HSE06 hybrid DFT gives rock-salt silver monobromide [No. 225] (at a pressure of 8 GPa) a calculated band gap of 1.89 eV. In the lab, AgBr (Fm-3m) at ambient pressure shows a band gap of 2.8 eV (probably optical gap).
DFT-LDA predicts that TcSi [P213] has a density of states within about 0.2 eV of the Fermi level of 0.700 states/eV per atom.
WC predicts that RuCu2Al [P-3m1] has a density of states within about 0.2 eV of the Fermi level of 0.806 states/eV per atom.
DFT (PBEsol) predicts that vanadium metal [No. 229] (at a pressure of 12 GPa) has a lattice constant a of 2.905 Å, a density of 6.900 g/cm³, a mean distance to the nearest neighbour of 2.516 Å, a shortest distance from V to its first shell of neighbours of 2.516 Å, a longest distance from V to its first shell of neighbours of 2.516 Å and a change in volume of -5.386 %. In experiments on V (bcc, Im-3m) at ambient pressure, a = 3.03 Å and the density is 6.1 g/cm³.
DFT (PBE) predicts that AgMo [No. 129] has a formation energy of 0.42 eV per atom.
r2SCAN meta-GGA gives TiAgGa2 [No. 156] a density of states within about 0.2 eV of the Fermi level of 0.838 states/eV per atom, a Drude plasma energy (mean over directions) of 3.490 eV, a Drude plasma energy (in the basal plane) of 3.883 eV, a Drude plasma energy (along c) of 2.525 eV, a resistivity times mean free path, ρλ (mean over directions) of 13.37 10⁻¹⁶ Ω m² and a resistivity times mean free path, ρλ (in the basal plane) of 11.32 10⁻¹⁶ Ω m².
DFT (PBEsol) gives Ru2PtNi [No. 187] a lowest optical phonon at the zone centre (negative if imaginary) of 111.0 cm⁻¹.
revPBE gives half-Heusler HfNiSn [F-43m] (+2.4% biaxial strain in the (001) plane) an energy relative to the unstrained cell of 18.47 meV/atom and a mean in-plane stress, positive in tension of 5.721 GPa.
DFT (PBEsol) gives platinum [No. 225] (at a pressure of 10 GPa) a density of states within about 0.2 eV of the Fermi level of 1.680 states/eV per atom, a mean Fermi velocity of 4.584 10⁵ m/s, a Drude plasma energy (mean over directions) of 9.207 eV and a resistivity times mean free path, ρλ (mean over directions) of 3.363 10⁻¹⁶ Ω m². Experimentally, Pt (Fm-3m) at ambient pressure has a plasma energy of 5.1 eV.
DFT (PBEsol) predicts that RhNiAl2 [No. 123] (remark: without LO-TO splitting) has a highest zone-center phonon frequency of 402 cm⁻¹.
r2SCAN meta-GGA gives Ag3Rh [No. 187] a lowest optical phonon at the zone centre (negative if imaginary) of 48.08 cm⁻¹.
DFT (PBEsol) predicts that IrRhCu6 [P-6m2] has a volume of 12.0 Å³ per atom.
LAK predicts that B2AsSb [No. 115] (biaxially strained by +2.4% in the (001) plane) has a volume of 17.0 Å³ per atom.
SevenNet-l3i5 (machine-learned potential) gives TiWAl6 [No. 123] (remark: without LO-TO splitting) a highest zone-center phonon frequency of 351 cm⁻¹.
HSE06@PBE predicts that beta-cristobalite silicon(IV) oxide [No. 122] has a calculated band gap of 7.63 eV. As measured, SiO2 (amorphous, fused silica) has a band gap of 9.0 eV (298 K).
DFT (PBE) gives β-stannous telluride a bulk modulus of 41 GPa. As measured, it has a bulk modulus of 43.3 GPa (cubic, single crystal, 250 K, from single-crystal elastic constants).